Simulation summary

CoNi3SiGe [P3m1], P = 9 GPa
functional: DFT (PBEsol)
density of states within about 0.2 eV of the Fermi level: 0.547 states/eV per atom

Pt7Al [Fm-3m]
functional: r2SCAN meta-GGA
density of states within about 0.2 eV of the Fermi level: 1.111 states/eV per atom